Calculated properties

| Compound | Space group | Theory | Result | observed |
|---|---|---|---|---|
| BaAl2GeS6 | P1 | r2SCAN meta-GGA | electronic dielectric constant 4.86; ionic contribution to the dielectric constant 7.74; refraction index 2.20; Δn 0.072; sub-bandgap reflectance 0.141; electronic polarizability 31.6 Å³ per formula unit | - |
| Mg5Si2O8F2 | P21/c | r2SCAN meta-GGA | electronic dielectric constant 2.56; ionic contribution to the dielectric constant 4.00; refraction index 1.60; Δn 0.030; sub-bandgap reflectance 0.053; electronic polarizability 14.5 Å³ per formula unit | refractive index = 1.634 (chondrodite, at 589 nm, greatest principal value), size of the birefringence = 0.03 (chondrodite) |
| MnSnRuO6 | P42nm | PBEsol+U | electronic dielectric constant 8.92; ionic contribution to the dielectric constant 9.27; refraction index 2.99; Δn 0.275; sub-bandgap reflectance 0.248; electronic polarizability 16.6 Å³ per formula unit | - |
| ZnRuTaO6 | P42nm | r2SCAN and HSE06 | electronic dielectric constant 6.63; ionic contribution to the dielectric constant 27.6; refraction index 2.57; Δn 0.086; sub-bandgap reflectance 0.194; electronic polarizability 15.5 Å³ per formula unit | - |
| Mg5NiO6 | C2/m | r2SCAN+U and HSE06 | electronic dielectric constant 3.24; ionic contribution to the dielectric constant 6.55; refraction index 1.80; Δn 0.002; sub-bandgap reflectance 0.082; electronic polarizability 11.3 Å³ per formula unit | - |
| Sn4GeTe4Se | R3m | r2SCAN and r2SCAN+rVV10 | electronic dielectric constant 40.4; ionic contribution to the dielectric constant 277; refraction index 6.36; Δn 0.387; sub-bandgap reflectance 0.530; electronic polarizability 66.5 Å³ per formula unit | - |
| Ag2F3 | C2/c | HSE06 hybrid DFT | electronic dielectric constant 3.63; refraction index 1.91; Δn 0.310; sub-bandgap reflectance 0.097; electronic polarizability 8.15 Å³ per formula unit | - |
| CaMoO3 | P21/c | HSE06 hybrid DFT | electronic dielectric constant 7.06; refraction index 2.66; Δn 0.524; sub-bandgap reflectance 0.205; electronic polarizability 9.58 Å³ per formula unit | - |
| CuIn3P2Te2 | P-4m2 | r2SCAN and r2SCAN+rVV10 | electronic dielectric constant 11.3; ionic contribution to the dielectric constant 2.54; refraction index 3.37; Δn 0.066; sub-bandgap reflectance 0.294; electronic polarizability 40.8 Å³ per formula unit | - |
| LiSAF (LiSAF) | - | r2SCAN meta-GGA | electronic dielectric constant 1.97; ionic contribution to the dielectric constant 4.69; refraction index 1.40; Δn 0.008; sub-bandgap reflectance 0.028; electronic polarizability 6.64 Å³ per formula unit | LiSrAlF6 (P-31c): refractive index = 1.41 (single crystal, Ce-doped laser host) |
| BaCu2SiSeS3 | P1 | HSE06 hybrid DFT | electronic dielectric constant 5.26; refraction index 2.29; Δn 0.242; sub-bandgap reflectance 0.154; electronic polarizability 25.7 Å³ per formula unit | - |
| Ca2MgBi2 | Cmc21 | HSE06 hybrid DFT | electronic dielectric constant 11.1; refraction index 3.33; Δn 0.052; sub-bandgap reflectance 0.289; electronic polarizability 28.5 Å³ per formula unit | - |
| Ba3Hf2TiO9 | P-3m1 | r2SCAN meta-GGA | electronic dielectric constant 4.79; ionic contribution to the dielectric constant 59.1; refraction index 2.19; Δn 0.004; sub-bandgap reflectance 0.139; electronic polarizability 27.8 Å³ per formula unit | - |
| Nd2(C3H2O6)3·6H2O | R32 | HSE06 hybrid DFT | electronic dielectric constant 2.30; refraction index 1.52; Δn 0.036; sub-bandgap reflectance 0.042; electronic polarizability 40.4 Å³ per formula unit | - |
| Rb2BaCr2O8 | R-3m | HSE06 hybrid DFT | electronic dielectric constant 2.98; refraction index 1.72; Δn 0.065; sub-bandgap reflectance 0.071; electronic polarizability 20.5 Å³ per formula unit | - |
| ZnRh2Se4 | Fd-3m | r2SCAN meta-GGA | electronic dielectric constant 14.4; ionic contribution to the dielectric constant 1.04; refraction index 3.79; Δn 0.000; sub-bandgap reflectance 0.339; electronic polarizability 27.9 Å³ per formula unit | - |
| half-Heusler ErAuSn | F-43m | HSE06 hybrid DFT | electronic dielectric constant 18.2; refraction index 4.26; Δn 0.000; sub-bandgap reflectance 0.384; electronic polarizability 14.9 Å³ per formula unit | - |
| MgAu(SeO3)2 | C2/m | r2SCAN and HSE06 | electronic dielectric constant 3.72; ionic contribution to the dielectric constant 3.21; refraction index 1.93; Δn 0.437; sub-bandgap reflectance 0.101; electronic polarizability 16.9 Å³ per formula unit | - |
| LuCuW2O8 | P2/c | r2SCAN meta-GGA | electronic dielectric constant 6.41; ionic contribution to the dielectric constant 11.4; refraction index 2.53; Δn 0.402; sub-bandgap reflectance 0.188; electronic polarizability 22.0 Å³ per formula unit | - |
| AgZn2F5 | Cmcm | HSE06 hybrid DFT | electronic dielectric constant 2.42; refraction index 1.56; Δn 0.009; sub-bandgap reflectance 0.047; electronic polarizability 7.91 Å³ per formula unit | - |
| Sr2Cu(SeO3)3 | P-1 | r2SCAN and HSE06 | electronic dielectric constant 3.21; ionic contribution to the dielectric constant 5.35; refraction index 1.79; Δn 0.054; sub-bandgap reflectance 0.080; electronic polarizability 22.7 Å³ per formula unit | - |
| BaSc2(P2O7)2 | P-1 | HSE06 hybrid DFT | electronic dielectric constant 2.57; refraction index 1.60; Δn 0.022; sub-bandgap reflectance 0.054; electronic polarizability 24.9 Å³ per formula unit | - |
| Sr2YFe3O8 | P4/mmm | r2SCAN+U and HSE06 | electronic dielectric constant 4.66; ionic contribution to the dielectric constant 16.6; refraction index 2.16; Δn 0.041; sub-bandgap reflectance 0.135; electronic polarizability 22.9 Å³ per formula unit | - |
| CsSm2CuSe4 | Cmcm | HSE06 hybrid DFT | electronic dielectric constant 6.23; refraction index 2.50; Δn 0.168; sub-bandgap reflectance 0.183; electronic polarizability 33.8 Å³ per formula unit | - |
| BiZrSbO6 | P-31c | HSE06 hybrid DFT | electronic dielectric constant 4.57; refraction index 2.14; Δn 0.077; sub-bandgap reflectance 0.131; electronic polarizability 16.3 Å³ per formula unit | - |
| BiSeI (bismuth selenoiodide) | Pnma | HSE06 hybrid DFT | electronic dielectric constant 8.97; refraction index 3.00; Δn 0.639; sub-bandgap reflectance 0.249; electronic polarizability 17.2 Å³ per formula unit | - |
| KZrSnF7 | Pmna | r2SCAN meta-GGA | electronic dielectric constant 2.62; ionic contribution to the dielectric constant 9.51; refraction index 1.62; Δn 0.023; sub-bandgap reflectance 0.056; electronic polarizability 12.9 Å³ per formula unit | - |
| MgV4O10 | P-1 | r2SCAN+U and HSE06 | electronic dielectric constant 3.68; ionic contribution to the dielectric constant 4.22; refraction index 1.92; Δn 0.325; sub-bandgap reflectance 0.099; electronic polarizability 22.8 Å³ per formula unit | - |
| Ba2CaReO6 | P-1 | HSE06 hybrid DFT | electronic dielectric constant 4.77; refraction index 2.18; Δn 0.092; sub-bandgap reflectance 0.138; electronic polarizability 19.5 Å³ per formula unit | - |
| double perovskite Sr2CdTeO6 | - | HSE06 hybrid DFT | electronic dielectric constant 3.66; refraction index 1.91; Δn 0.008; sub-bandgap reflectance 0.098; electronic polarizability 15.5 Å³ per formula unit | - |
| Ca2Mn2O7 | P-1 | r2SCAN+U and HSE06 | electronic dielectric constant 4.04; ionic contribution to the dielectric constant 8.76; refraction index 2.01; Δn 0.210; sub-bandgap reflectance 0.113; electronic polarizability 16.8 Å³ per formula unit | - |
| LiErP4O12 (lithium erbium tetraphosphate) | C2/c | HSE06 hybrid DFT | electronic dielectric constant 2.55; refraction index 1.60; Δn 0.021; sub-bandgap reflectance 0.053; electronic polarizability 17.7 Å³ per formula unit | - |